First-principles data

TASK on r²SCAN+rVV10 geometries gives an orthorhombic (Pca2_1) HfO2(111) ferroelectric capacitor with Ru(0001) electrodes at zero bias (6 cation planes thick, hcp Ru strained to fit the film, abrupt single-domain model, polarization counted from cubic fluorite, with 1/2 O removed and 1/2 N added for each outermost cation at its top interface, polarized toward the top interface) (remark: the same calculation in HSE06 missed its lab check) a φBn at the interface where P points from the electrode into the film of 2.53 eV, a Schottky barrier for electrons ΦBn (P toward the contact) of 2.38 eV, a hole injection barrier at the electrode from which the polarization points away of 3.28 eV and a hole Schottky barrier height with polarization pointing toward the interface of 3.43 eV.
r²SCAN+rVV10 predicts that a shorted capacitor of polar (Pca21) Hf0.5Zr0.5O2 (001) between W(110) electrodes (8 cation planes thick, ordered alloy, bcc W strained to fit the film, abrupt single-domain model, polarization counted from cubic fluorite, with Mo in place of the metal of the electrode's first plane at its top interface, polarized away from the top interface) (remark: the same calculation in HSE06 missed its lab check) has a φBn at the interface where P points from the electrode into the film of 1.63 eV, a Schottky barrier for electrons ΦBn (P toward the contact) of 2.04 eV, a hole injection barrier at the electrode from which the polarization points away of 2.99 eV and a hole Schottky barrier height with polarization pointing toward the interface of 2.58 eV.
TASK on r²SCAN+rVV10 geometries gives a shorted capacitor of polar (Pca21) Hf0.5Zr0.5O2 (001) between NbN(110) electrodes (8 cation planes thick, ordered alloy, rock-salt NbN strained to fit the film, abrupt single-domain model, polarization counted from cubic fluorite) (remark: the same calculation in HSE06 missed its lab check) a Schottky barrier for electrons ΦBn (P toward the contact) of 0.51 eV.
PBEsol on r²SCAN+rVV10 geometries predicts that a shorted capacitor of wurtzite AlN (0001) between Cr(001) electrodes (8 cation planes thick, bcc Cr strained to fit the film, abrupt single-domain model) (remark: the same calculation in HSE06 missed its lab check; sensitive to spin) has a φBn at the interface where P points from the electrode into the film of 1.92 eV, a Schottky barrier for electrons ΦBn (P toward the contact) of 1.94 eV, a hole injection barrier at the electrode from which the polarization points away of 2.30 eV and a hole Schottky barrier height with polarization pointing toward the interface of 2.29 eV.
LDA on r²SCAN+rVV10 geometries gives the TiN/Al0.67Sc0.33N/TiN stack in short circuit ((0001)-oriented wurtzite film, Ti-terminated (111) electrodes) (8 cation planes thick, ordered alloy with zigzag chains of the rarer cation, rock-salt TiN strained to fit the film, abrupt single-domain model, with Sc in place of all the outermost cations at its top interface, polarized away from the top interface) (remark: the same calculation in HSE06 missed its lab check; the electrode is strained by up to 5.6%; carriers spilled into the film in r2SCAN+rVV10, so barriers and fields reflect a pinned band edge, not the interface) a φBn at the interface where P points from the electrode into the film of -0.59 eV, a Schottky barrier for electrons ΦBn (P toward the contact) of 1.58 eV, a hole injection barrier at the electrode from which the polarization points away of 3.61 eV and a hole Schottky barrier height with polarization pointing toward the interface of 1.44 eV.
HSE06 band edges on the r²SCAN+rVV10 line-up predicts that a short-circuited Ni(111)/wurtzite Al0.86Sc0.14N(0001)/Ni(111) capacitor (single-domain ordered-alloy slab with 8 cation planes, minority cations forming zigzag chains, fcc nickel strained to fit the slab, atomically abrupt interfaces) (remark: this method missed its lab check) has a φBn at the interface where P points from the electrode into the film of 2.35 eV, a Schottky barrier for electrons ΦBn (P toward the contact) of 2.60 eV, a hole injection barrier at the electrode from which the polarization points away of 2.50 eV and a hole Schottky barrier height with polarization pointing toward the interface of 2.25 eV.
r²SCAN+rVV10 gives a shorted capacitor of polar (Pca21) Hf0.5Zr0.5O2 (001) between RuAl(110) electrodes (8 cation planes thick, ordered alloy, CsCl-type RuAl strained to fit the film, abrupt single-domain model, polarization counted from cubic fluorite, with 1/2 N added for each outermost cation at its top interface, polarized toward the top interface) (remark: the same calculation in HSE06 missed its lab check) a φBn at the interface where P points from the electrode into the film of 1.61 eV, a Schottky barrier for electrons ΦBn (P toward the contact) of 1.39 eV, a hole injection barrier at the electrode from which the polarization points away of 3.01 eV and a hole Schottky barrier height with polarization pointing toward the interface of 3.23 eV.
PBEsol on r²SCAN+rVV10 geometries predicts that the ZrN/ZnO/ZrN stack in short circuit ((0001)-oriented wurtzite film, Zr-terminated (111) electrodes) (film: 8 cation layers, single domain, electrodes: rock-salt ZrN strained to film) (remark: the same calculation in HSE06 missed its lab check; an interface reacted; sensitive to the k-mesh; a band edge is near the Fermi level in r2SCAN+rVV10, so carriers may spill into the film) has a φBn at the interface where P points from the electrode into the film of -0.42 eV, a Schottky barrier for electrons ΦBn (P toward the contact) of -0.45 eV, a hole injection barrier at the electrode from which the polarization points away of 1.13 eV and a hole Schottky barrier height with polarization pointing toward the interface of 1.15 eV.
PBEsol with a finer k-mesh on r²SCAN+rVV10 geometries predicts that a shorted capacitor of polar (Pca21) Hf0.5Zr0.5O2 (111) between Ru(0001) electrodes (6 cation planes thick, ordered alloy, hcp Ru strained to fit the film, abrupt single-domain model, polarization counted from cubic fluorite, with Ge in place of all the outermost cations at its top interface, polarized toward the top interface) (remark: the same calculation in HSE06 missed its lab check; the film became distorted at an interface) has a φBn at the interface where P points from the electrode into the film of 1.57 eV, a Schottky barrier for electrons ΦBn (P toward the contact) of 2.01 eV, a hole injection barrier at the electrode from which the polarization points away of 2.44 eV and a hole Schottky barrier height with polarization pointing toward the interface of 1.99 eV.
PBEsol with a finer k-mesh on r²SCAN+rVV10 geometries gives the VN/Al0.86B0.14N/VN stack in short circuit ((0001)-oriented wurtzite film, V-terminated (111) electrodes) (8-cation-layer film, minority cations ordered in zigzag chains, rocksalt VN electrodes strained to the film lattice, monodomain) (remark: the same calculation in HSE06 missed its lab check; an interface reacted; sensitive to spin) a φBn at the interface where P points from the electrode into the film of 1.84 eV, a Schottky barrier for electrons ΦBn (P toward the contact) of 2.05 eV, a hole injection barrier at the electrode from which the polarization points away of 2.58 eV and a hole Schottky barrier height with polarization pointing toward the interface of 2.38 eV.
RPBE on r²SCAN+rVV10 geometries predicts that a short-circuited Pt(001)/KNbO3(001)/Pt(001) capacitor with a tetragonal P4mm film (tFE = 16 cation layers, NbO2 bottom termination, KO top termination, fcc Pt strained to the FE lattice, sharp interfaces, single domain, P↑ (spontaneously flipped from P↓)) (remark: the same calculation in HSE06 missed its lab check; a band edge is near the Fermi level in r2SCAN+rVV10, so carriers may spill into the film) has a φBn at the interface where P points from the electrode into the film of -0.04 eV, a Schottky barrier for electrons ΦBn (P toward the contact) of -0.01 eV, a hole injection barrier at the electrode from which the polarization points away of 1.69 eV and a hole Schottky barrier height with polarization pointing toward the interface of 1.65 eV.
spin-polarized r²SCAN+rVV10 on geometries relaxed without spin gives a slab of Pca2_1 Hf0.5Zr0.5O2(111) in contact on both sides with the (111) surface of short-circuited platinum electrodes (6 cation planes thick, ordered alloy, fcc Pt strained to fit the film, abrupt single-domain model, polarization counted from cubic fluorite, with W in place of all the outermost cations and 1 O added for each outermost cation at its top interface, polarized away from the top interface) (remark: the same calculation in HSE06 missed its lab check; an electrode reconstructed; sensitive to spin; the film became distorted at an interface) a φBn at the interface where P points from the electrode into the film of 2.32 eV, a Schottky barrier for electrons ΦBn (P toward the contact) of 2.38 eV, a hole injection barrier at the electrode from which the polarization points away of 2.25 eV and a hole Schottky barrier height with polarization pointing toward the interface of 2.20 eV.